Calculated properties

Task: estimate the r²SCAN result for Pd6BiSe (R-3m).
Answer: palladium 4d density of states at the Fermi energy per eV per palladium atom 0.49, bismuth 6s density of states at the Fermi energy per eV per bismuth atom 0.18, bismuth 6p density of states at the Fermi energy per eV per bismuth atom 0.36 and selenium 4p density of states at the Fermi energy per eV per selenium atom 0.52

Q: What does r²SCAN give for Mg4Pd4Y3 (Immm)?
A: The yttrium 4d density of states at the Fermi energy per eV per yttrium atom is 0.95 and the palladium 4d density of states at the Fermi energy per eV per palladium atom is 0.11.

Task: estimate the r²SCAN result for BaLaPd10 (Pmmm).
Answer: barium 5d density of states at the Fermi energy per eV per barium atom 0.18, lanthanum 5d density of states at the Fermi energy per eV per lanthanum atom 0.22, lanthanum 4f density of states at the Fermi energy per eV per lanthanum atom 0.031 and palladium 4d density of states at the Fermi energy per eV per palladium atom 1.00

Task: estimate the r²SCAN result for CuNi3 (P-6m2).
Answer: nickel 3d density of states at the Fermi energy per eV per nickel atom 0.97 and copper 3d density of states at the Fermi energy per eV per copper atom 0.14

Q: What does r²SCAN give for Al6GaZn5 (C2/m)?
A: The zinc 3d density of states at the Fermi energy per eV per zinc atom is 0.013, the gallium 4s density of states at the Fermi energy per eV per gallium atom is 0.11, the gallium 4p density of states at the Fermi energy per eV per gallium atom is 0.36 and the aluminum 3p density of states at the Fermi energy per eV per aluminum atom is 0.24.

Task: estimate the r²SCAN result for La6RhIr2N (R3).
Answer: lanthanum 5d density of states at the Fermi energy per eV per lanthanum atom 0.38, lanthanum 4f density of states at the Fermi energy per eV per lanthanum atom 0.034, rhodium 4d density of states at the Fermi energy per eV per rhodium atom 0.098, iridium 5d density of states at the Fermi energy per eV per iridium atom 0.10 and nitrogen 2p density of states at the Fermi energy per eV per nitrogen atom 0.052

Task: estimate the r²SCAN result for Y2CuGa12 (P4/nbm).
Answer: yttrium 4d density of states at the Fermi energy per eV per yttrium atom 0.30, copper 3d density of states at the Fermi energy per eV per copper atom 0.047, gallium 4s density of states at the Fermi energy per eV per gallium atom 0.047 and gallium 4p density of states at the Fermi energy per eV per gallium atom 0.12

Task: estimate the r²SCAN result for La2Sc (P-62m).
Answer: lanthanum 5d density of states at the Fermi energy per eV per lanthanum atom 1.06, lanthanum 4f density of states at the Fermi energy per eV per lanthanum atom 0.16 and scandium 3d density of states at the Fermi energy per eV per scandium atom 1.43